DFT results

* NdGa3(BO3)4 (R32), temperature: 300, mass of: B, mass: 2.0: Boltzmann equation in r2SCAN, with B's mass set to 2 share of κ_lat due to interband phonon tunnelling at 300 K (r2SCAN, Boltzmann equation, mass substitution on one element) 9.63 %, four-phonon scattering fraction for heat-carrying modes at 300 K from the Boltzmann transport equation with r2SCAN and an altered atomic mass for one element 19.3 %, mean free path above which phonons carry half of the heat at 300 K (Boltzmann transport equation, r²SCAN, altered mass for one element) 13.5 nm, r2SCAN phonon thermal conductivity in the a direction at 300 K from Boltzmann transport theory with one element's mass artificially altered 4.71 W/m·K, phonon thermal conductivity along the b axis at T = 300 K from r²SCAN Boltzmann transport calculations with the mass of one atomic species modified 4.71 W/m·K, κL along c at 300 K (r2SCAN BTE, mass of one atomic species changed) 5.66 W/m·K
* GaMoO3 (C2/c, monoclinic): r2SCAN+U thermal-conductivity-weighted median phonon mean free path Λ50 at 300 K (Boltzmann transport, r2SCAN with Hubbard U) 110.7 nm, Γ_4ph/Γ_total of heat-carrying phonons at 300 K (r2SCAN+U, BTE) 9.1 %
* Na5GaGe2 (Ibam, orthorhombic): r²SCAN mass per unit volume 3.09 g cm⁻³, formation energy with respect to competing phases 99 meV/atom, cohesive energy per atom 2.10 eV per atom, total DOS at the Fermi energy 0.12 per eV per atom
* ZnHf2O5 (Cmcm, orthorhombic): HSE net magnetization 0.0 μ_B/atom
* Pd2CuBe (P4/mmm, tetragonal), (103) face: r²SCAN work function 4.6 eV
* BaCaMgSb2 (Cmc2_1, orthorhombic): r2SCAN+rVV10 mass per unit volume 4.47 g cm⁻³, formation energy with respect to competing phases -46 meV/atom, cohesive energy per atom 3.53 eV per atom
* HfSe5 (Cmcm, orthorhombic): Boltzmann equation in the hybrid HSE06+D3 (remark: relaxed again to a b axis 7% shorter than its try's) coherence (tunnelling) conductivity normalised to total κL at 300 K (HSE06 + BTE) 3.95 %, average phonon broadening relative to mode frequency at 300 K from the BTE with the HSE06 hybrid functional 1.62 %
* GeSeS (I2_12_12_1, orthorhombic): r2SCANh optical dielectric constant 5.59, minimum optical phonon frequency at q = 0 60 1/cm, highest zone-centre vibrational frequency including the LO shift 412 1/cm
* Mg3Mo2O7 (Cc): r2SCAN+U bulk modulus B 176 GPa
* CuZnBeInSe4 (I-4, tetragonal): DD-r2SCANH with spin-orbit coupling calculated band gap 2.0 eV
* Hf2Zr2O (P4/mmm, tetragonal): r²SCAN formation energy from the elements -1.2 eV per atom
* LiSrGe2 (Pnma, orthorhombic): r²SCAN formation energy from the elements -0.6 eV per atom